Compound & Case & Theory & Remark & Binding energy (positive if bound) relative to 2 free F atoms (charge +1 before and after) [eV] \\
\hline
O vacancy decorated with 2 F atoms near the amorphous La2O3/amorphous HfO2 interface & 0.5 angstroms inside the HfO2 (amorphous) from interface 1 & hybrid DFT (HSE06) & one site in one model; includes a wider rearrangement of the stack; its depth differs with its charge; not checked against measurements & 9.80 \\